Computed values

At the r2SCAN+U level, FeKAs$_2$O$_7$ in P-1, triclinic shows a computed bandgap of 3.02 eV.